DFT results

Calculations on a full inhibitor layer of N,N-dimethylaniline (bound by PhNMe2 → C8H10N* + ½ H2) on pristine W(110) (supercell area 1.48 nm², surface density 2.0 molecules per nm²) with r2SCAN+rVV10 yield a largest opening diameter after removal of the most weakly bound molecule of 6.1 Å, a van der Waals footprint of the molecules as a fraction of the surface area of 0.94, a widest opening diameter of 1.7 Å and a mean molecular height above the surface, measured to the topmost atom of 4.3 Å.
Calculations on a full inhibitor layer of p-toluidine (bound by toluidine → C7H8N* + ½ H2) on pristine Cu(111) (supercell area 1.48 nm², surface density 4.0 molecules per nm²) with r2SCAN+rVV10 yield a largest opening diameter after removal of the most weakly bound molecule of 1.6 Å, a van der Waals footprint of the molecules as a fraction of the surface area of 1, a widest opening diameter of 0.4 Å and a mean molecular height above the surface, measured to the topmost atom of 6.7 Å.
With r2SCAN+rVV10, we obtain for a full inhibitor layer of aniline (bound by aniline → aniline*) on fluorine-functionalized amorphous HfO₂ at a coverage of 6.7 F/nm² (supercell area 1.19 nm², surface density 3.3 molecules per nm²) (remark: one patch of a glass that a learned potential made; the slab has a lower form) a largest opening diameter after removal of the most weakly bound molecule of 3.7 Å, a van der Waals footprint of the molecules as a fraction of the surface area of 0.93, a widest opening diameter of 1.8 Å and a mean molecular height above the surface, measured to the topmost atom of 3.8 Å.
Calculations on a full inhibitor layer of octylphosphonic acid (bound by OctPO3H2 + NH2* → PC8H18O3* + NH3) on amorphous Si₃N₄ with 4.3 NH₂ and 4.3 NH per 100 Å² of surface (supercell area 1.16 nm², surface density 4.3 molecules per nm²) with r2SCAN+rVV10 (remark: one patch of a glass that a learned potential made; the slab has a lower form) yield a largest opening diameter after removal of the most weakly bound molecule of 0.2 Å.
Calculations on a full inhibitor layer of chlorotrimethylsilane (bound by SiMe3Cl + H* → SiC3H9* + HCl) on OH-terminated amorphous SiO₂ (4.1 OH nm⁻²) (supercell area 1.45 nm², surface density 2.8 molecules per nm²) with r2SCAN+rVV10 (remark: one patch of a glass that a learned potential made; the slab has a lower form; this layer may not form) yield a largest opening diameter after removal of the most weakly bound molecule of 5.1 Å, a van der Waals footprint of the molecules as a fraction of the surface area of 0.79, a widest opening diameter of 3.2 Å and a mean molecular height above the surface, measured to the topmost atom of 3.1 Å.
Calculations on a full inhibitor layer of aniline (bound by aniline → C6H6N* + H*, opening a bond of the surface) on hydrogen-passivated Si₀.₅Ge₀.₅(100)-(2×1) surface with a single H on every dimer atom (supercell area 1.22 nm², surface density 3.3 molecules per nm²) with r2SCAN+rVV10 (remark: this layer may not form) yield a largest opening diameter after removal of the most weakly bound molecule of 3.7 Å, a van der Waals footprint of the molecules as a fraction of the surface area of 0.94, a widest opening diameter of 1.1 Å and a mean molecular height above the surface, measured to the topmost atom of 5.2 Å.
Calculations on a full inhibitor layer of benzenethiol (bound by PhSH → C6H5S* + ½ H2) on bare TiN(100) (1.78 nm² cell, 2.8 molecules per nm²) with r2SCAN+rVV10 yield a largest opening diameter after removal of the most weakly bound molecule of 2.6 Å, a van der Waals footprint of the molecules as a fraction of the surface area of 0.94, a widest opening diameter of 1.2 Å and a mean molecular height above the surface, measured to the topmost atom of 4.6 Å.
Calculations on a full inhibitor layer of aniline (bound by aniline → C6H6N* + H*, opening a bond of the surface) on Si(100)-(2×1) with H-Si-Si-H surface dimers (one H per dimer atom) (supercell area 1.18 nm², surface density 3.4 molecules per nm²) with r2SCAN+rVV10 (remark: this layer may not form) yield a largest opening diameter after removal of the most weakly bound molecule of 3.3 Å, a van der Waals footprint of the molecules as a fraction of the surface area of 0.95, a widest opening diameter of 1.0 Å and a mean molecular height above the surface, measured to the topmost atom of 5.3 Å.
Calculations on a full inhibitor layer of benzaldehyde (bound by benzaldehyde → C7H5O* + ½ H2) on pristine Ru(0001) (supercell area 1.57 nm², surface density 2.5 molecules per nm²) with r2SCAN+rVV10 yield a largest opening diameter after removal of the most weakly bound molecule of 3.3 Å, a van der Waals footprint of the molecules as a fraction of the surface area of 0.90, a widest opening diameter of 1.6 Å and a mean molecular height above the surface, measured to the topmost atom of 3.6 Å.
Calculations on a full inhibitor layer of chlorotrimethylsilane (bound by SiMe3Cl → SiC3H9* + Cl*) on pristine Mo(110) (supercell area 1.54 nm², surface density 2.0 molecules per nm²) with r2SCAN+rVV10 (remark: its electronic state is in doubt) yield a largest opening diameter after removal of the most weakly bound molecule of 5.9 Å, a van der Waals footprint of the molecules as a fraction of the surface area of 0.82, a widest opening diameter of 2.6 Å and a mean molecular height above the surface, measured to the topmost atom of 4.5 Å.